At the r2SCAN level, HfW3O8 (P3m1) shows a bulk elastic modulus of 216 GPa.
According to r2SCAN+rVV10, Na₇Ge₃Se₇ (P1̄) has a bulk elastic modulus of 27 GPa.